Simulation summary

With PBE, we obtain for phosphorus replacing oxygen (next to 1 Cd and 3 Zn) in ordered Cd₀.₅Zn₀.₅O (space group R3m, #160) (25% P-doped) a lattice parameter a of 3.504 Å, a c-axis length of 18.48 Å, an average nearest-neighbor distance at the 4-coordinate dopant site of 2.416 Å and a per-atom volume change ΔV/V_0 of 12.11 %. Calculations on CoNiAl₂ (space group P4/mmm, #123) with PBEsol yield a DOS near E_F (about ±0.2 eV) of 0.549 states/eV per atom and a mean magnitude of the group velocity on the Fermi surface of 3.922 10⁵ m/s. Calculations on MnFePdNi (space group P4mm) with PBEsol yield a calculated E_g of 0.00 eV. Calculations on the (100) surface of Si2CGe (space group Pmn21) (11.7 Å film) with PBE (remark: doubtful) yield a vacuum work function of 4.73 eV. With PBE, we obtain for Sc₈Te (space group P6̄2m, #189) a formation energy from the elements of -0.28 eV/atom. Calculations on the (0001) surface of GaAlO3 (space group R-3) (8.9 Å film) with PBE+D3 yield an E_vac − E_CBM of 3.17 eV. Calculations on a neutral interstitial oxygen atom in Ag₅CuSn₂ (space group Pmm2, #25) (simulation box of 32 atoms) with PBEsol yield a largest displacement of a host atom of 0.449 Å. Calculations on MgCd₄HgSe₆ (space group Cm, #8) with AM05 yield a formation energy from the elements of -0.63 eV/atom.